Simulation summary

[DFT-LDA] Sc9In3N2 (No. 164), point defect Pb_In (site 2 of 2), 1 in 6: density of states within about 0.4 eV of the Fermi energy = 0.836 states/eV per atom
[HSEsol] Hf3Ti2N5 (No. 139): density of states within about 0.4 eV of the Fermi energy = 0.329 states/eV per atom